First-principles data

the study of adsorption in HSE06+D4 (starting from r²SCAN's structures) gives Ca2Zr3O8 (100) [C2/m, monoclinic] a HSE06-D4 Ead of F of 1.93 eV.
the study of adsorption in HSE06+D4 (starting from r²SCAN's structures) gives ordered Hf0.75Zr0.25O2 (001) [I-42m, tetragonal] (remark: on one of two sides that nearly tie) a HSE06-D4 Ead of F of 1.30 eV.
the study of adsorption in HSE06+D4 (starting from r²SCAN's structures) gives Ba3Hf2O7 (001) [I4/mmm, tetragonal] (slab: large) a HSE06-D4 Ead of F of 0.89 eV.
the study of adsorption in HSE06+D4 (starting from r²SCAN's structures) predicts that Ca4Cd3ZnHf8O24 (001) [P-1, triclinic] has a HSE06-D4 Ead of F of 2.38 eV.